At the HSE06 hybrid DFT level, Pb4STeSe2 (P2_1/m, No. 11) shows an average distance d_avg from Se to the 6 nearest atoms of 3.098 Å and an average distance d_avg from Te to the 6 nearest atoms of 3.204 Å. At the HSE06 hybrid DFT level, Mg3SnSSe3 (Cm, No. 8) shows an average distance d_avg from Se to the 6 nearest atoms of 2.808 Å. At the DFT (PBEsol) level, Na2ScSbSeS3 (Pm, No. 6) shows an average distance d_avg from Se to the 6 nearest atoms of 2.843 Å and an average distance d_avg from S to the 6 nearest atoms of 2.785 Å. According to HSE06 hybrid DFT, Mg3SnSTe2Se (Cm, No. 8) has an average distance d_avg from Se to the 6 nearest atoms of 2.946 Å and an average distance d_avg from Te to the 6 nearest atoms of 2.992 Å. At the r2SCAN+rVV10 level, Cd2Sn4SeS5 (Amm2, No. 38) shows an average distance d_avg from Se to the 6 nearest atoms of 2.909 Å. At the HSE06 hybrid DFT level, Mg6TeSe5 (C2/m, No. 12) shows an average distance d_avg from Se to the 6 nearest atoms of 2.756 Å and an average distance d_avg from Te to the 6 nearest atoms of 2.876 Å. According to r2SCAN+D3(BJ), V2SeS3H2 (Pm, No. 6) has an average distance d_avg from Se to the 6 nearest atoms of 2.489 Å and an average distance d_avg from S to the 6 nearest atoms of 2.393 Å. At the r2SCAN meta-GGA level, MgPb7Se4S4 (Cm, No. 8) shows an average distance d_avg from Se to the 6 nearest atoms of 3.019 Å and an average distance d_avg from S to the 6 nearest atoms of 2.996 Å. At the DFT (PBEsol) level, Li4TeSeO8 (P222_1, No. 17) shows an average distance d_avg from Se to the 6 nearest atoms of 1.846 Å. According to DFT (PBEsol), SnGe3SSe3 (Pm, No. 6) has an average distance d_avg from Se to the 6 nearest atoms of 2.828 Å. According to r2SCAN meta-GGA, W3SeO12 (C2, No. 5) has an average distance d_avg from Se to the 6 nearest atoms of 1.817 Å and an average distance d_avg from W to the 6 nearest atoms of 1.914 Å. At the r2SCAN meta-GGA level, Y8P4Te3Se (Imm2, No. 44) shows an average distance d_avg from Se to the 6 nearest atoms of 3.038 Å. According to r2SCAN meta-GGA, Y4SiPSe2 (P2/m, No. 10) has an average distance d_avg from Se to the 6 nearest atoms of 2.962 Å. At the DFT (PBEsol) level, Zr2TeSe (Pmc21) shows an average distance d_avg from Se to the 6 nearest atoms of 2.848 Å.